DFT results

When ordered Ti<sub>2</sub>In<sub>0.5</sub>Ga<sub>0.5</sub> (space group C2/m, No. 12) is calculated with r2SCAN, the density of states N(E) averaged over approximately E<sub>F</sub> ± 0.2 eV is 0.738 states/eV per atom.